Computed values

Crystal	Symmetry	Functional	ΔHf [eV atom⁻¹]
ScCoIn2	Cmcm	r²SCAN	-0.26
Ba5Si3F	I4/mcm	r²SCAN	-1.08
Zr5In3	Fmmm	r²SCAN	-0.31
NaSr2DyF8	I-4m2	r²SCAN	-4.12
Ra2YbSnO6	Fm-3m	r²SCAN	-2.62
SrGe(AsO4)2	C2/m	r²SCAN	-1.88
PtCu3Au2	Cmmm	r²SCAN	-0.11
CeNiGa	P-62m	r²SCAN	-0.60
BaAg9Zn3	C2/m	r²SCAN	-0.10
Mg5Ag2In	I4/mcm	r²SCAN	-0.12
Ca2RuSn3	P63/mmc	r²SCAN	-0.48
Mg5SeS4	I4/mmm	r²SCAN	-1.62
SrPd2As2	I4/mmm	r²SCAN	-0.84
SrNiPt2Ga4	R-3m	r²SCAN	-0.64
Ac2MgFeO6	C2/m	r²SCAN+U	-2.99
RbSnSeS2	P-1	r²SCAN+rVV10	-0.83